Simulation summary

- amorphous Al2O3 film surface with an areal OH density of 7.2/nm², reaction [C6H5N]H* + Hf(NMe2)4 → [C6H5N]Hf(NMe2)3* + HNMe2 (Hf(NMe2)4 = tetrakis(dimethylamido)hafnium) at a full inhibitor layer of aniline (bound by aniline + OH* → C6H6N* + H2O; 4.5 per nm²), less one molecule per cell,, 1.11 nm² cell: rev-vdW-DF2//r2SCAN+rVV10 (remark: not checked against measurements; one patch of a glass that a learned potential made; the slab has a lower form) transition-state energy (relative to the separated reactants) 1.17 eV, activation barrier (from the adsorbed state) 1.79 eV, reaction energy (from the separated reactants to the adsorbed products) 0.88 eV, reaction energy (from the separated reactants to the separated products) 0.58 eV
- amorphous HfO2 with 6.7 OH per nm², reaction O-[C4H12NSi]* + HfCl4 → O-HfCl3* + [C4H12NSi]Cl at a full inhibitor layer of bis(dimethylamino)dimethylsilane (bound by SiMe2(NMe2)2 + H* → SiC4H12N* + C2H7N; 1.7 per nm²), 1.19 nm² cell: r2SCAN+rVV10 (remark: not checked against measurements; an unconfirmed saddle; one patch of a glass that a learned potential made) transition-state energy (relative to the separated reactants) 0.92 eV, activation barrier (from the adsorbed state) 3.12 eV
- amorphous SiO2 film surface with an areal OH density of 4.1/nm², reaction O-H* + Hf(MeCp)2Me(OMe) → O-Hf(MeCp)2(OMe)* + CH4 (Hf(MeCp)2Me(OMe) = methoxo(methyl)bis(methylcyclopentadienyl)hafnium) at a full inhibitor layer of butylphosphonic acid (bound by BuPO3H2 + OH* → PC4H10O3* + H2O; 3.4 per nm²), less one molecule per cell,, 1.45 nm² cell: HSE06-D3(BJ)//r2SCAN+rVV10 (remark: not checked against measurements; a spectator ligand has slipped on or left its metal; one patch of a glass that a learned potential made; the slab has a lower form) transition-state energy (relative to the separated reactants) 0.55 eV, activation barrier (from the adsorbed state) 1.55 eV, shift of the transition-state energy by the inhibitor (inhibited less uninhibited surface, each at its best site) 1.35 eV, reaction energy (from the separated reactants to the adsorbed products) -0.94 eV, reaction energy (from the separated reactants to the separated products) -1.11 eV
- a-Si3N4 with 4.3 NH2/nm² and 4.3 NH/nm², reaction Mo(PhEt)2 → Mo(PhEt)* + PhEt (Mo(PhEt)2 = bis(ethylbenzene)molybdenum) at a full inhibitor layer of butanal (bound by butanal → C4H8O*; 0.9 per nm²), 1.16 nm² cell: ωB97M-V//r2SCAN+rVV10 (remark: not checked against measurements; from a constrained structure, not a true saddle; its edge-sharing tetrahedra may be unusually reactive; one patch of a glass that a learned potential made; the slab has a lower form) transition-state energy (relative to the separated reactants) 0.39 eV